VRh2Ga (space group I4/mmm) by DFT-HSE06 -> net moment 0.31 μB per atom
trigonal ZrHfCSb (space group No. 164) by BEEF-vdW (remark: doubtful: it includes the strain energy of another functional's geometry) -> energy of formation -0.78 eV per atom